Calculated properties

compound & symmetry & case & functional & remark & result \\
\hline
amorphous oxide of Ga and Zn in the atomic ratio 1:5 & - & Zn atom (bonded to 4 O; 3.09 Å from the defect) at interstitial H (charge -1; as H on metal; nearest metals Zn at 1.6 Å, Zn at 1.7 Å, Zn at 3.1 Å, Zn at 3.5 Å and Ga at 3.5 Å) & LAK on r2SCAN geometries & such values missed their lab check; a learned potential made the glass; usually not the lowest form at this charge; includes a lasting rearrangement of the glass & ⁶⁷Zn C_Q -17.2 MHz \\
the reaction Ru(dmpd)2* + O* → Ru(dmpd)* + CH3C(CH2)CHC(CH2)(CH3)O* on Ru(10-15) precovered with 5.9 O per nm² & - & 1.69 nm² cell, dmpd: 2,4-dimethylpentadienyl & optB88-vdW//rev-vdW-DF2 & the same calculation in rev-vdW-DF2 missed its lab check on clean surfaces' barriers; the layer rearranges into a higher form than its reference, and a lower one may exist; the search may have missed a lower arrangement of the layer; DFT didn't follow the whole path & ΔE‡ from the separately adsorbed reactants 1.30 eV \\
thermal ALD of Mo on Mo(111) from MoO2Br2, then N2H4 & - & doses: 10 Pa for 2 s then 100 Pa for 10 s, with 5 s purges & a mean-field microkinetic model on rev-vdW-DF2 (worse than guessing on published processes) & this model missed its lab check; a real surface may go on oxidising; saturation is unsure, as dense layers rebuild the surface; no growth of Mo, with solid MoN favoured; that may be false, as this functional puts deposition too far uphill & net Mo deposition per ALD cycle at 100 °C 0.00 atoms/nm²; net Mo deposition per ALD cycle at 200 °C 0.00 atoms/nm² \\
bare Cu(111) & - & O atom (bonded to C; O-C 1.14 Å; one of 2 alike) of intact adsorbed Co2(CO)8, coverage 1.14 per nm² & r2SCAN on r2SCAN+rVV10 geometries & at best metastable, as a reacted form is lower; a charge-transfer final state, so the main line may lie higher & atoms-in-molecules (AIM) charge on O with the core vacancy present and its charge counted -0.70 e; gain in QTAIM electron population of the adsorbate due to the core hole (exaggerates the charge transfer) 0.95 \\
amorphous oxide of Ga and Zn in the atomic ratio 5:1 & - & Ga atom (bonded to 4 O; 3.47 Å from the defect) at an O vacancy holding one H (charge -1; as H on metal; the missing O was bonded to 3 Ga; nearest metals Ga at 1.5 Å, Ga at 1.5 Å, Ga at 1.8 Å, Ga at 3.3 Å and Ga at 3.5 Å) & HSE06 on r2SCAN geometries & such values missed their lab check; a learned potential made the glass; metals trap two of the electrons & C_Q(⁷¹Ga) -17.2 MHz \\
iron substituting for gallium at the 180-degree domain wall on (21$\bar{3}$0) in wurtzite GaN & - & IDB* wall with one kink per 2.5 unit cells, moving by kink propagation, q = 0, wall area per defect 87 Å² & r2SCAN on r2SCAN+rVV10 geometries & not checked against measurements & domain-wall step barrier through the defect, easier direction 1.015 eV; activation energy of the single wall step that crosses the defect, taken in the harder direction 1.017 eV; overall barrier to wall passage through the defect, lower-barrier direction 1.214 eV; overall migration barrier of the domain wall past the defect in the harder direction 1.214 eV; pristine-wall migration barrier for the same area of wall 1.135 eV \\
the reaction Ti(CH3)Cl3* → Ti(CH2)Cl3* + H* on Si-terminated C54-TiSi2(111) precovered with 17.6 Ti per nm² & - & 1.36 nm² cell & r2SCAN+rVV10//rev-vdW-DF2 & the same calculation in rev-vdW-DF2 missed its lab check on clean surfaces' barriers; the program warned about an electronic state; it may split as it lands & forward activation barrier from the adsorbed reactant 0.39 eV \\
tetragonal SrTiO$_3$ & No. 140 & Ru at the Ti position, net spin moment: 1 μB for charge -1, 0 μB for charge -2 & HISS & depends on the cell's size; may include a distortion of the host itself; such values missed their lab check & reorganisation energy λ for q = -1, starting at the q = -2 equilibrium geometry 0.75 eV; Huang-Rhys parameter for charge state -1, from the relaxed geometry of charge state -2 17; effective harmonic phonon energy of the q = -1 potential energy curve in the -1/-2 configuration coordinate diagram 33 meV; reorganisation energy λ for q = -2, starting at the q = -1 equilibrium geometry 0.74 eV; Huang-Rhys parameter for charge state -2, from the relaxed geometry of charge state -1 16; effective harmonic phonon energy of the q = -2 potential energy curve in the -1/-2 configuration coordinate diagram 34 meV \\
quartz (SiO$_2$) & No. 154 & Ge at the Si position complexed with N at the O position, lowest-energy configuration for each charge state & HSE06 & the supercell may bias an open shell's anisotropy; not checked against measurements & ΔE$_f$ (q = 0) at a hydrostatic volume change ΔV/V$_0$ = -1.5% 14 meV; ΔE$_f$ (q = 0) at a hydrostatic volume change ΔV/V$_0$ = +1.5% -11 meV; change in defect formation energy at -2% biaxial strain in the (001) plane for charge state 0 39 meV; change in defect formation energy at +2% biaxial strain in the (001) plane for charge state 0 -27 meV; strain-induced shift in formation energy for the lowest-energy defect orientation, uniaxial stress along [100], -1% strain, q = 0 2 meV; strain-induced shift in formation energy for the lowest-energy defect orientation, uniaxial stress along [100], +1% strain, q = 0 -18 meV \\
reaction Rh(hfac)(CO)2* + O* → Rh(hfac)(CO)* + CO2* on Rh(211) precovered with 5.6 O per nm² & - & 1.78 nm² cell, hfac: hexafluoroacetylacetonate & harmonic transition-state theory on r2SCAN+rVV10//rev-vdW-DF2 & the same calculation in rev-vdW-DF2 missed its lab check on clean surfaces' barriers; the layer rearranges into a higher form than its reference, and a lower one may exist; the barrier may be too high, as the path starts above the reactants' lowest state; the barrier may be too low, as DFT didn't follow the whole path; the slab's lower magnetic state isn't used; may be too fast, as any rise to the separated fragments isn't counted & base-10 logarithm of the per-site forward rate constant in s⁻¹ at 200 °C and unit coverages -3.0; base-10 logarithm of the per-site forward rate constant in s⁻¹ at 300 °C and unit coverages -0.2; base-10 logarithm of the per-site forward rate constant in s⁻¹ at 400 °C and unit coverages 1.8 \\
amorphous HfO$_2$ slab, bare before 0.8 HBr per nm² were added & - & recoil ejection of OH from the surface, single trajectory, recoil energy 8.44 eV, whole OH group kicked along the outward surface normal, 2 O–Hf bonds to the surface, group's O atom 1.17 Å below the topmost atom, 1.19 nm² cell, 0 K & r2SCAN molecular dynamics & a learned potential made the glass & potential energy change at 62.64 fs 6.47 eV; potential energy change at 79.29 fs 6.62 eV \\
Al adatom on freestanding monolayer buckled arsenene & - & - & HSE06 & depends on the cell's size; not checked against measurements & formation enthalpy of the neutral defect with respect to fcc Al 1.99 eV \\
Sb-site-doped AlSb (F-43m) with 5.4×10²⁰ Te atoms per cm³ (3.12% of that sublattice) & - & periodically arranged neutral impurities, cell dimensions from r2SCAN+rVV10 for the undoped crystal, no spin-orbit interaction & HSE06 on r2SCAN geometries & not checked against measurements; the sampled k-points may miss some valleys & E$_F$ − E$_C$ 0.190 eV \\
β-Si3N4 & P63/m & C on Si's site next to Ti on Si's site, charge -1, spin 1/2, about Cs symmetry, nucleus: Si with 4 N at 1.73 to 1.74 Å, 4.74 Å from the atom with the most spin & HSE06 & the isotropic part lacks core polarization & Si-29 contact hyperfine constant -3.78 MHz; anisotropic part b of the silicon-29 hyperfine interaction (where A∥ = a + 2b) -0.35 MHz \\
hydroxylated monoclinic ZrO$_2$($\bar{1}$11), with 4.5 bridging OH per nm² & - & reaction O-H* + ZnEt2 → O-ZnEt* + C2H6 (first ligand exchange), A$_{cell}$ = 1.33 nm² & RPBE//r2SCAN+rVV10 & not checked against measurements; includes a rearrangement of the surface & energy of adsorption of the unreacted species (exothermic taken as negative) 0.30 eV \\
non-crystalline In–Ga–Zn oxide with [In]:[Ga]:[Zn] = 1:1:4 & - & Zn atom (bonded to 4 O at 1.93 to 2.05 Å), undefected host, quenched structure no. 5 & r2SCAN & such values missed their lab check; a learned potential made the glass & ⁶⁷Zn C_Q 25.5 MHz; asymmetry parameter η of the electric field gradient tensor 0.31 \\
one Si atom adsorbed on the bare (0001) surface of α-Al$_2$O$_3$ & - & - & PBEsol & not checked against measurements & ΔE$_{ads}$ from the free atom (negative = exothermic) -2.737 eV \\
a Ge dangling bond (backed by three O) near the interface of GeO2 on Ge(001) & - & 3.7 Å into the amorphous GeO2 from interface 2, total charge 0, reaction: Ge• + H2O → Ge-OH + H & HSE06 & one path at one site in one model; the released atom ends up bonded, not free; the reactants have a lower arrangement; not checked against measurements & energy of the initial state with respect to the neutral dangling bond plus free H$_2$O -0.10 eV \\
Si(111), with one H on each top Si atom, then modified (added HCl: 2.6 per nm²) & - & recoil ejection of Si from the surface, kick along the outward normal to the Si atom and not to its ligands, which has 1 Si-Si and 3 Si-Cl bonds to the surface or its ligands and lies 0.82 Å below the highest atom, 1.15 nm² cell at 0 K, one trajectory after a recoil of 4.707 eV & r2SCAN molecular dynamics & - & SiCl$_3$ exit angle relative to the normal as it clears the surface 1 degrees; E$_{trans}$,∥(SiCl$_3$) on clearing the surface 0.00 eV; internal (rotational + vibrational) kinetic energy of the ejected SiCl$_3$ as it comes clear 1.00 eV; slab kinetic energy as SiCl$_3$ clears the surface 0.20 eV; maximum displacement magnitude among slab atoms when the SiCl$_3$ has just cleared the surface 0.18 Å \\
an extra He atom in amorphous WN & - & mean over cells, no tunneling & r2SCAN + harmonic transition-state theory & not checked against measurements; for H in metallic glasses such barriers are mostly above the measured ones; a learned potential made the glass; may be off by several orders of magnitude & log10 diffusivity (m²/s, 25 °C) -56.9; log10 diffusivity (m²/s, 100 °C) -46.8; log10 diffusivity (m²/s, 400 °C) -28.8 \\
HBr-induced splitting of GaCl$_2$(H$_2$O)-NH$_2$ (GaN model cluster) at its Ga–N bond under aqueous conditions & - & 3 additional explicit water molecules, 1 M preassociated etchant, incoming ligand binds to the metal first & LC-ωPBE-D3(BJ)/SMD//B3LYP-D4 & this method missed its lab check; includes the metal's uptake of water; the metal may hold too few waters & activation free energy from the separated reactants to the first transition state (Ga–Br bond formation) at 25 °C 19.1 kJ/mol \\
non-crystalline In–Ga–Zn oxide with [In]:[Ga]:[Zn] = 1:4:1 & - & Ga atom (bonded to 4 O at 1.81 to 1.87 Å) (the higher in coupling of 2 such), undefected host, quenched structure no. 5 & HSE06 on r2SCAN geometries & such values missed their lab check; a learned potential made the glass & C_Q(⁷¹Ga) 11.8 MHz \\
amorphous InGaZnO$_4$ quenched at 3 K/ps & - & O atom (bonded to 1 In and 2 Ga; 2.65 Å from the defect) at interstitial H (charge -1; as H on metal; nearest metals Zn at 1.6 Å, Ga at 1.7 Å, Zn at 3.0 Å, Ga at 3.2 Å and In at 3.3 Å) & HSE06 on r2SCAN geometries & such values missed their lab check; a learned potential made the glass; usually not the lowest form at this charge & C_Q (e²qQ/h) of ¹⁷O 4.33 MHz \\
tetragonal titanium aluminum nitride (TiAlN$_2$) & No. 141 & C interstitial defect, C_N plus the kicked-out N atom, p_CH$_4$ = p_H$_2$ = 1 bar, competing compounds not considered & r2SCAN & not checked against measurements & log10 of the equilibrium concentration of dissolved C in atoms per host atom at 100 °C -71.8; log10 of the equilibrium concentration of dissolved C in atoms per host atom at 400 °C -37.5; log10 of the equilibrium concentration of dissolved C in atoms per host atom at 800 °C -21.4 \\
Ge(110) with H termination away from the reaction site & - & reaction GeH3SiH3(g) → GeH2SiH3* + H* (dissociative adsorption) at two bonded surface atoms (bare Ge and bare Ge), in-plane supercell area 1.36 nm² & HSE06-D3(BJ)//r2SCAN+rVV10 & r2SCAN+rVV10 missed its lab check on barriers & activation barrier relative to the adsorbed state 0.70 eV; E$_{TS}$ − E(separated reactants) 0.08 eV; activation energy of the reverse reaction 2.10 eV; overall energy barrier (largest rise from any state to a later one) 0.70 eV \\
bixbyite In$_2$O$_3$ & No. 206 & C at the O position complexed with Ti at the In position, charge +1, C1 symmetry, local vibrational mode: the 2nd highest of 2 & PBEsol at r2SCAN's lattice & its lab check passed, but had no case like this & harmonic wavenumber 684 1/cm \\
cubic Au-Al compound AuAl$_2$ & No. 225 & freestanding 0.5 nm (100) film, atomic layers: 3, termination: Al on both faces & r2SCAN & - & density of states at the Fermi level 0.707 states/(eV atom) \\
gas-phase reaction of Ir(hfac)(CO)$_2$ with HCOOH giving Ir(HCOO)(CO)$_2$ and hexafluoroacetylacetone (enol form) & - & Hhfac: hexafluoroacetylacetone (enol), hfac: hexafluoroacetylacetonate & PBE0-D3(BJ) on a saddle from the learned potential OrbMol-v2 & not checked against measurements; DFT didn't confirm this saddle & electronic energy change from the separated reactants to the transition structure on the singlet potential energy surface 13.3 kJ/mol \\
gaseous InMe2(iPr-amd)⁺ & - & doublet, cation of: (N,N'-diisopropylacetamidinato)dimethylindium & ωB97X-D3(BJ) & - & ZPVE 8.614 eV \\
amorphous oxide of In and Ga in the atomic ratio 2:1 & - & O atom (bonded to 2 In and 1 Ga; 2.50 Å from the defect) at an O vacancy (charge +2; the missing O was bonded to 4 In; nearest metals In at 2.2 Å, In at 2.3 Å, In at 2.3 Å, In at 2.5 Å and In at 3.6 Å) & HSE06 on r2SCAN geometries & such values missed their lab check; a learned potential made the glass & C_Q (e²qQ/h) of ¹⁷O 4.93 MHz \\
conversion of HCl + Ti(OH)$_3$(OTiF$_2$(OH)) to TiF$_2$Cl(OH) + Ti(OH)$_4$ in water & - & undissociated species, c = 1 mol/L, pure H2O as implicit solvent only & LC-ωPBE-D3(BJ)/SMD//B3LYP-D4 & checked against only a few measurements & ΔG of reaction (25 °C) 2.6 kJ/mol \\
CH3NCH2 adsorbed on Si-terminated MnP-type RhSi(011) (axes b < a < c) precovered with 12.6 Si per nm² & - & 1.58 nm² cell & RPBE//rev-vdW-DF2 & the same calculation in rev-vdW-DF2 missed its lab check on clean surfaces; the surface itself rearranges; the search may have missed a lower arrangement of the layer & adsorption energy E$_{ads}$ (negative = bound) -0.89 eV; shift in adsorption energy vs. the clean surface (positive if weaker) -0.14 eV \\